Q: What does optB86b-vdW give for La4Ir (space group I41/amd)?
A: The ΔHf is -0.34 eV per atom.

Q: What does r2SCAN give for La2Cu2Ga (space group Immm)?
A: The ΔHf is -0.34 eV per atom.

Task: estimate the r2SCAN result for Ho5S7 (space group C2/m).
Answer: ΔHf -2.39 eV per atom

Task: estimate the r2SCAN+rVV10 result for Au12TlSn6 (space group R-3).
Answer: ΔHf -0.06 eV per atom

Task: estimate the r2SCAN+rVV10 result for TiSCl (space group Pmmn).
Answer: ΔHf -1.79 eV per atom

Q: What does r2SCAN give for La5CS4 (space group C2/m)?
A: The ΔHf is -2.02 eV per atom.

Q: What does r2SCAN give for Sr3(BO3)P (space group P63/mmc)?
A: The ΔHf is -2.57 eV per atom.

Q: What does r2SCAN give for BaAu4Ga4 (space group I4/m)?
A: The ΔHf is -0.47 eV per atom.

Task: estimate the PBEsol result for SrZn2O3 (space group Cmc21).
Answer: ΔHf -1.91 eV per atom

Q: What does r2SCAN give for W2Ir2PtB5 (space group Imm2)?
A: The ΔHf is -0.35 eV per atom.

Task: estimate the r2SCAN result for Ruddlesden-Popper Sr2MnO4.
Answer: ΔHf -2.78 eV per atom

Q: What does r2SCAN+rVV10 give for InSn2Sb (space group I-42d)?
A: The ΔHf is 0.01 eV per atom.